Simulation summary

tin atom replacing nickel at the Σ3 [1-10](111) symmetric tilt grain boundary in NiAl of CsCl type (substituting for Ni 2.6 Å from the boundary plane, one solute atom per 0.57 nm²) was studied in r²SCAN (remark: not checked against measurements), where its energy of the segregated solute minus that of the solute on a substitutional site in bulk NiAl equals -0.48 eV.